DFT results

With r²SCAN+rVV10, we obtain for MgIn₂SeS₃ [#76] a G of 27 GPa and an elastic modulus of 71 GPa.